DFT results

With r2SCAN, we obtain for monoclinic K$_{3}$SrScTi$_{3}$O$_{10}$ in Pm, No. 6 a bulk modulus of 79 GPa.
With r2SCAN, we obtain for tetragonal TiO$_{2}$ in P4$_{2}$/nmc, No. 137 a net magnetic moment of 0.00 μB per atom.
With r2SCAN, we obtain for rhombohedral SiAs$_{3}$ in R$\bar{3}$m, No. 166 a formation energy of -0.05 eV per atom.
Calculations on MgSnP2 in P-4m2 (temperature: 300) with Boltzmann equation in PET-MAD, on a structure that the potential relaxed and DFT didn't yield a mean lattice thermal conductivity at 300 K by the Boltzmann equation in a learned potential of 25.80 W/(m K), a lattice thermal conductivity in its best direction at 300 K by the Boltzmann equation in a learned potential of 29.22 W/(m K), a lattice thermal conductivity in its worst direction at 300 K by the Boltzmann equation in a learned potential of 18.95 W/(m K), a ratio of the best direction's lattice thermal conductivity to the worst's at 300 K by the Boltzmann equation in a learned potential of 1.54, a mean lattice thermal conductivity with one isotope of each element at 300 K by the Boltzmann equation in a learned potential of 27.51 W/(m K) and a mean width of the phonons, as a share of their frequency, at 300 K by the Boltzmann equation in a learned potential of 0.70 %.
Calculations on monoclinic PbSn$_{3}$O$_{8}$ in P2, No. 3 with HSE06 yield a computed least direct gap of 2.25 eV.
With r2SCAN+rVV10, we obtain for NiWSe2Cl2 in P3m1 a bulk modulus of 41 GPa.
Calculations on orthorhombic ScTi$_{2}$N$_{3}$ in Immm, No. 71 with phonons alone in r2SCAN, at 300 K yield a mean free path of electrons at 300 K in r2SCAN of 5.0 nm.
With r2SCAN+rVV10, we obtain for LiAgHg2CdTe4 in P-42m a formation energy of -0.35 eV per atom.
With r2SCAN, without spin-orbit coupling, over all directions, we obtain for orthorhombic HfO$_{2}$ in Pbcn, No. 60 a mean electron effective mass of 1.06 electron masses.
With HSE06, on the structure from r2SCAN, we obtain for monoclinic Gd$_{3}$ScO$_{6}$ in P2$_{1}$/c, No. 14 an electronic permittivity of 4.13.
With r2SCANh, we obtain for tetragonal SrMg$_{3}$SiN$_{4}$ in P4$_{2}$/m, No. 84 a computed band gap of 3.62 eV. Experiment gives SrMg3SiN4 (I41/a) a band gap of 3.9 eV (approximate).
With r2SCAN, we obtain for Fe3Pt in Pm-3n a density of 11.42 g/cm³, an energy above competing phases of -2 meV/atom, a cohesive energy of 5.13 eV/atom and a states at Fermi level of 0.51 per eV per atom.
Calculations on the (10$\bar{1}$0) face of hexagonal BaPt$_{3}$Zn$_{2}$ in P6/mmm, No. 191 with r2SCAN yield a surface energy of 1.25 J/m².
Calculations on monoclinic MgSn$_{4}$Te$_{5}$ in C2/m, No. 12 with r2SCAN+rVV10 yield a formation energy of -0.41 eV per atom.
Calculations on hexagonal AlF$_{3}$ in P6$_{3}$22, No. 182 with r2SCAN, of the electrons alone, at long wavelengths yield a birefringence of 0.007 and a refractive index of 1.428. Measurements on AlF3 (R-3c) find a refractive index of 1.38 (average index).
Calculations on rhombohedral GaSiPN$_{4}$ in R$\bar{3}$, No. 148 with HSE06 yield a computed band gap of 5.65 eV.
With r2SCAN, we obtain for the (0001) face of rhombohedral Ca$_{2}$Ir$_{3}$In in R$\bar{3}$m, No. 166 a work function of 3.12 eV.
Calculations on the (21$\bar{3}$0) face of hexagonal BaPd$_{5}$ in P6/mmm, No. 191 with r2SCAN yield a work function of 3.60 eV.
With r2SCAN, we obtain for the (111) surface of LiIn2Pb in P4/mmm a work function of 3.86 eV.
With MPB, on r2SCAN+rVV10 with the gap of HSE06, we obtain for monoclinic In$_{2}$Te$_{3}$Se$_{2}$ in C2/m, No. 12 a least pitch of two waveguides at 1550 nm of 867 nm.
With r2SCAN, we obtain for the (111) face of orthorhombic NbVB$_{2}$ in Amm2, No. 38 a surface energy of 3.22 J/m².
Calculations on the (001) face of tetragonal Sr$_{2}$Hg$_{2}$Nb$_{3}$O$_{10}$ in I4/mmm, No. 139 with r2SCAN+rVV10 yield a work function of 5.16 eV.
Calculations on Na3TaSeS3 in R3c with r2SCAN yield an electronic permittivity of 4.51.
Calculations on trigonal SrCd$_{2}$Sb$_{2}$ in P$\bar{3}$m1, No. 164 (temperature: 600, bands: hse06, carriers: holes, doping: 19) with AMSET without the carriers' screening of phonons (r2SCAN's bands fitted to HSE06's, with spin-orbit coupling) yield a Seebeck coefficient with 10¹⁹ holes per cm³ at 600 K by AMSET of 297 μV/K, a peak power factor with holes at 600 K by AMSET of 16.8 μW/(cm K²), a peak power factor with holes at 600 K by AMSET along the best axis of 18.1 μW/(cm K²), a ratio of the best axis's peak power factor with holes at 600 K by AMSET to the worst axis's at that doping of 1.1 and a peak figure of merit with holes at 600 K for an assumed lattice of 0.60.